r²SCAN predicts that SrMgSi2 (Pnma) has a lowest formation energy of an AB + BA antisite defect pair of 2.00 eV.

r²SCAN gives Y4Zn3In (01-18) (No. 166) a γ_surf of 1.1 J/m2.

r²SCAN predicts that SrRu2P2 (No. 139) has an atomic volume of 18 A^3/atom.

r²SCAN predicts that Ba4Bi3 (310) (No. 220) has a γ_surf of 0.5 J/m2.